First-principles data

Task: estimate the PET-MAD-S 1.6 (machine-learned potential) result for Hf₃MoC₄ (space group R3̄m, No. 166) (biaxially strained by +0.75% in the (0001) plane).
Answer: energy difference ΔE with respect to the unstrained lattice 2.179 meV atom⁻¹ and average in-plane stress (σxx + σyy)/2 (tensile > 0) 3.890 GPa

Task: estimate the LAK result for GaAl₃N₄ (space group P3m1, No. 156) ([0001] axis strained uniaxially by +1.6%).
Answer: energy difference ΔE with respect to the unstrained lattice 3.155 meV atom⁻¹ and longitudinal stress in uniaxial tension (+) or compression (−) 6.044 GPa

Q: What does PET-OMat-S (machine-learned potential) give for 4H-Ag (space group P6₃/mmc, No. 194) (biaxially strained by -1.2% in the (0001) plane)?
A: The energy difference ΔE with respect to the unstrained lattice is 2.594 meV atom⁻¹ and the average in-plane stress (σxx + σyy)/2 (tensile > 0) is -1.921 GPa.

Task: estimate the GGA-PBEsol result for Sn₂STe (space group Cm, No. 8) ([100] axis strained uniaxially by -1%).
Answer: energy difference ΔE with respect to the unstrained lattice 0.469 meV atom⁻¹ and longitudinal stress in uniaxial tension (+) or compression (−) -0.554 GPa